Relaxed structures from a DFT study of the reaction Y* + SnCl4(g) → [1 Sn in Y's place, with 1 Cl adsorbed]* + YCl3(g) at a top Y atom (originally bonded to 5 O) on bare bixbyite Y2O3(111)

They can include metastable forms and reference structures, such as a clean host or a free molecule. Learned potentials proposed many of the starting structures, and made any amorphous part.

A slab (ClO72SnY47), relaxed in r2SCAN+rVV10 with the first 40 atoms held:
121
Lattice="14.9658 0 0 -7.4829 12.9608 0 0 0 27.5" pbc="T T F"
O -0.028 6.558 6
O -1.793 9.699 6
O 1.81 9.658 6
O 3.585 6.307 6.317
O -3.818 6.697 6.316
O 0.222 12.912 6.317
O 9.199 3.11 6.449
O 7.665 6.412 6.45
O 10.955 0.029 6.457
O 5.573 3.434 6.451
O 2.027 3.454 6.459
O 9.457 9.473 6.458
Y -0.003 8.639 6.75
Y 7.278 2.026 6.811
Y 9.565 5.29 6.811
Y 5.596 5.64 6.811
Y -1.866 5.791 6.893
Y 3.394 8.45 6.894
Y -1.538 11.675 6.894
Y 11.103 2.109 7.04
Y 3.754 2.286 7.041
Y 1.62 5.534 7.039
Y 7.582 8.562 7.041
Y -3.504 8.785 7.039
Y 1.873 11.597 7.039
Y 0.318 2.337 7.259
Y -5.621 11.512 7.259
Y 5.294 12.068 7.259
O 1.976 0.774 7.368
O 13.301 1.325 7.368
O 7.161 10.857 7.368
O 5.379 0.816 7.641
O 11.563 4.25 7.64
O 5.496 7.889 7.642
O -0.355 4.382 7.806
O 3.86 10.463 7.805
O -3.515 11.071 7.805
O -1.696 7.598 8.076
O 1.743 7.694 8.076
O -0.058 10.624 8.076
O 7.546 2.296 8.972
O 5.671 5.277 8.98
O 9.206 5.398 8.983
O 10.999 1.909 9.209
O 3.631 2.483 9.219
O 7.823 8.563 9.218
O 2.032 12.127 9.34
O 0.28 2.109 9.449
O 2.005 5.14 9.367
O -4.064 8.64 9.364
O -5.806 11.654 9.434
O 5.515 12.159 9.439
Y 2.135 0.88 9.833
Y 5.588 1.319 9.83
Y 11.027 4.159 9.792
Y 5.843 7.465 9.811
Y 7.172 10.668 9.826
Y 13.122 1.398 9.877
Y 0.006 4.327 10.018
Y 7.456 4.328 9.999
Y -3.754 10.792 10.011
Y 3.734 10.795 10.018
Y 9.094 1.158 10.166
Y 3.936 4.482 10.229
Y 1.83 7.268 10.22
Y 9.381 7.286 10.242
Y -2.143 7.757 10.2
Y 0.297 10.917 10.209
O -0.284 6.538 10.608
O 1.996 9.462 10.639
O -1.716 9.935 10.57
O -2.01 3.52 10.684
O 5.451 9.468 10.667
O -3.445 12.936 10.673
O 7.176 0.065 10.85
O 11.337 6.136 10.817
O 3.959 6.743 10.826
O 9.271 3.375 11.048
O 5.758 3.238 11.057
O 7.397 6.352 11.061
O 13.149 0.971 12.023
O 1.702 1.054 11.964
O 7.552 10.971 11.951
O 0.346 4.255 12.238
O -3.986 10.52 12.227
O 3.651 11.193 12.196
O 9.5 0.89 12.307
O 3.412 4.388 12.403
O 9.592 7.744 12.459
O 0.246 10.706 12.523
O 1.655 7.358 12.712
O -2.007 7.842 12.653
Y -0.307 6.322 12.789
Y -1.877 10.081 12.755
Y 2.193 9.644 12.881
Sn 9.366 2.96 13.043
Y -1.624 3.115 12.98
Y 11.227 6.283 12.979
Y 3.833 6.562 12.999
Y 5.619 10.011 12.976
Y -3.967 12.819 12.987
Y 9.021 9.917 13.147
Y 0.037 12.929 13.086
Y 1.87 2.85 13.153
Y 5.417 3.37 13.208
Y 7.667 6.575 13.216
Y 14.951 0.004 13.275
Y 11.481 0.132 13.266
O 9.366 4.981 13.447
O 7.492 2.356 13.52
O 4.024 8.634 13.54
O -1.934 12.158 13.53
O 11.214 2.482 13.623
O -2.003 5.183 13.605
O 5.749 5.533 13.591
O 3.851 1.951 13.706
O 7.253 8.652 13.675
O 0.012 2.089 14.028
O -5.692 11.898 14.019
O 5.687 11.936 14.03
Cl 1.952 11.855 14.896

A slab (ClO72SnY47), relaxed in r2SCAN+rVV10 with the first 40 atoms held:
121
Lattice="14.9658 0 0 -7.4829 12.9608 0 0 0 27.5" pbc="T T F"
O -0.028 6.558 6
O -1.793 9.699 6
O 1.81 9.658 6
O 3.585 6.307 6.317
O -3.818 6.697 6.316
O 0.222 12.912 6.317
O 9.199 3.11 6.449
O 7.665 6.412 6.45
O 10.955 0.029 6.457
O 5.573 3.434 6.451
O 2.027 3.454 6.459
O 9.457 9.473 6.458
Y -0.003 8.639 6.75
Y 7.278 2.026 6.811
Y 9.565 5.29 6.811
Y 5.596 5.64 6.811
Y -1.866 5.791 6.893
Y 3.394 8.45 6.894
Y -1.538 11.675 6.894
Y 11.103 2.109 7.04
Y 3.754 2.286 7.041
Y 1.62 5.534 7.039
Y 7.582 8.562 7.041
Y -3.504 8.785 7.039
Y 1.873 11.597 7.039
Y 0.318 2.337 7.259
Y -5.621 11.512 7.259
Y 5.294 12.068 7.259
O 1.976 0.774 7.368
O 13.301 1.325 7.368
O 7.161 10.857 7.368
O 5.379 0.816 7.641
O 11.563 4.25 7.64
O 5.496 7.889 7.642
O -0.355 4.382 7.806
O 3.86 10.463 7.805
O -3.515 11.071 7.805
O -1.696 7.598 8.076
O 1.743 7.694 8.076
O -0.058 10.624 8.076
O 7.562 2.286 8.972
O 5.691 5.279 8.975
O 9.214 5.397 8.989
O 10.987 1.905 9.207
O 3.63 2.474 9.213
O 7.819 8.565 9.225
O 2.004 5.129 9.346
O 2.028 12.143 9.343
O 0.281 2.099 9.438
O -4.043 8.644 9.382
O -5.799 11.653 9.447
O 5.51 12.16 9.436
Y 5.564 1.337 9.806
Y 13.135 1.412 9.824
Y 11.03 4.165 9.794
Y 5.82 7.455 9.833
Y 7.176 10.663 9.833
Y 2.128 0.89 9.877
Y 0.006 4.328 10.018
Y 7.458 4.331 9.999
Y -3.744 10.791 10.023
Y 3.741 10.806 10.006
Y 9.098 1.168 10.176
Y 3.937 4.486 10.215
Y 1.826 7.236 10.214
Y 9.387 7.292 10.247
Y -2.107 7.736 10.226
Y 0.302 10.924 10.192
O -0.291 6.495 10.636
O 1.978 9.482 10.565
O -1.676 9.934 10.617
O -2.019 3.503 10.658
O 5.435 9.476 10.678
O -3.436 12.938 10.689
O 7.148 0.069 10.821
O 11.344 6.141 10.824
O 3.949 6.72 10.849
O 5.785 3.224 11.047
O 9.279 3.348 11.063
O 7.401 6.348 11.061
O 13.176 0.953 11.966
O 1.706 1.069 12.009
O 7.543 10.954 11.96
O 0.326 4.192 12.204
O -3.972 10.502 12.241
O 3.606 11.188 12.218
O 3.438 4.32 12.329
O 9.457 0.827 12.378
O 1.634 7.42 12.519
O 9.584 7.739 12.462
O -1.968 7.834 12.703
O 0.322 10.796 12.667
Y 2.181 9.542 12.755
Y -1.869 10.068 12.789
Y -0.225 6.24 12.886
Y 7.379 0.061 12.976
Y -1.607 3.113 12.955
Y 11.252 6.301 12.986
Y 5.597 9.98 12.989
Y -3.998 12.837 13.002
Y 11.563 0.173 13.137
Sn 9.36 2.971 13.06
Y 3.71 6.474 13.104
Y 9.017 9.902 13.149
Y 5.382 3.389 13.195
Y 7.64 6.569 13.217
Y 0.01 0.004 13.275
Y 1.864 2.937 13.285
O 7.484 2.367 13.533
O 9.366 4.98 13.455
O 3.987 8.601 13.54
O 11.211 2.453 13.599
O -2.014 5.153 13.579
O 5.719 5.539 13.58
O -1.968 12.146 13.556
O 3.859 1.945 13.732
O 7.242 8.649 13.686
O -0.031 2.059 14.029
O -5.701 11.879 14.033
O 5.653 11.942 14.019
Cl 1.767 5.362 14.901
